r²SCAN+rVV10 run on hydroxylated (-111) surface of monoclinic HfO2 (2.3 terminal OH/nm², 2.3 bridging OH/nm², 2.3 H2O/nm²), surface O atom (bonded to O and 3 Hf; 2.4 Å below the adsorbate-free surface's top heavy atom; one of 2 alike) beside reacted F2 (split into 2 × F (on Hf)), θ = 0.76 nm⁻² (remark: other products may be lower) finished: bond distance R(O–O) = 1.49 Å, d_min(O–Hf) = 2.21 Å, length of the longest oxygen–hafnium bond = 2.61 Å
r2SCAN run on Ti2AlC [P63/mmc], Cr on Al's site finished: q_Bader(Cr) = -0.56 e, Cr magnetic moment = 3.55 μB, trace of the relaxation volume tensor = 0.9 Å3, nearest Cr–Ti separation = 2.89 Å, nearest Cr–Al separation = 3.01 Å